First-principles data

RbLiTeCl6 (P312, No. 149), neutral vacant Cl site (Va_Cl), 27-atom cell
functional: PBEsol+SOC
total spin magnetic moment of the cell: 0.985 Bohr magnetons
maximum atom-resolved spin moment: 0.354 Bohr magnetons
largest absolute orbital contribution to an atom's magnetic moment: 0.029 Bohr magnetons

TiVO3 (R3c, No. 161)
functional: HSE06
remark: not the ground state; doubtful: it includes the strain energy of another functional's geometry
enthalpy of formation: -3.0 eV per atom

Hf2TaSe6, neutral vacant Se site (Va_Se) (next to 3 Hf) in a sheet, 27-atom cell, from the pure elements
functional: rMS-RPBEl
remark: doubtful: it includes the strain energy of another functional's geometry
defect formation enthalpy ΔH_f: 2.6 eV

Ti2Ta2Zn (Fmmm), (010) surface, 4.3 Å film
functional: r2SCAN
average nearest-neighbor distance ⟨d_NN⟩: 2.662 Å
extent of the slab's atomic coordinates along the surface normal: 2.094 Å
minimum nearest-neighbour distance: 2.478 Å

ScAuAgGa (F-43m, No. 216), (110)-oriented surface, 4.6 Å film
functional: vdW-DF
electronic density of states near the Fermi level (within about 0.2 eV): 0.517 states/eV per atom

Fe7Ir (I4/mmm, No. 139)
functional: MACE-MPA-0 (machine-learned potential)
enthalpy of formation: 0.0 eV per atom

RbPO3 (P21/c, No. 14), (001)-oriented surface, 12.0 Å film
functional: PBEsol
surface energy per unit area: 0.2 J/m²

PdNi4In (F-43m, No. 216), substitutional Cu on the Ni site (Cu_Ni), 3.12% Cu
functional: BEEF-vdW
electronic density of states near the Fermi level (within about 0.4 eV): 1.153 states/eV per atom

Y3Ru3Ga8 (C2/m, No. 12), substitutional Pt on the Ru site (Pt_Ru) (4-fold site), 1 in 6
functional: SG4
electronic density of states near the Fermi level (within about 0.4 eV): 0.506 states/eV per atom

Cu2SnTe3 (Cm, No. 8), substitutional Zn on the Cu site (Zn_Cu), 1 in 10
functional: HSE06
electronic density of states near the Fermi level (within about 0.4 eV): 0.257 states/eV per atom

Y2Pt4Ge3Si (P-4m2, No. 115), neutral H interstitial defect (H_i), 30-atom cell, from the pure elements
functional: r2SCAN+D3(BJ)-ATM
remark: doubtful: it includes the strain energy of another functional's geometry
defect formation enthalpy ΔH_f: 0.3 eV

BaAg2VSe3S (P1, No. 1)
functional: r2SCAN
remark: doubtful: it includes the strain energy of another functional's geometry
enthalpy of formation: -1.0 eV per atom